Calculated properties

Within DFT-r2SCAN, a Si dangling bond (backed by two Ge and one O) with added Br near the interface of HfO2/SiO2 on Si0.75Ge0.25(001) strained to Si (depth 0.4 Å in Si0.75Ge0.25, interface 4 = lower (001) Si0.75Ge0.25 face meeting SiO2) (remark: one site in one model; the site was built around H, so may be tight; a lower structure may be missing; not checked against measurements) is found to have a binding energy of Br relative to a free Br atom (positive if bound), charge state 0 before and after binding of 3.86 eV, a binding energy with respect to free atomic bromine (positive if favorable) for a Fermi level at the Si0.75Ge0.25 valence band edge of 3.86 eV, an Eb vs. free Br atom (EF = Ev + Eg/2 in Si0.75Ge0.25, > 0 if bound) of 3.86 eV and a Br binding energy relative to the gas-phase atom (positive when bound, electron chemical potential at the Si0.75Ge0.25 CBM) of 3.77 eV.